First-principles data

1. amorphous form of InGaZnO₄, In atom (bonded to 6 O at 2.10 to 2.40 Å), no defects, quench #5: HSE06 on r2SCAN geometries (remark: such values missed their lab check, which had only other elements; a learned potential made the glass) ¹¹⁵In quadrupole coupling C_Q (eQV_zz/h) -245 MHz